[PBE0@PBE] Lu2Se3 [Immm], (010) surface, 11.0 Å film: valence band maximum below the vacuum level = 6.53 eV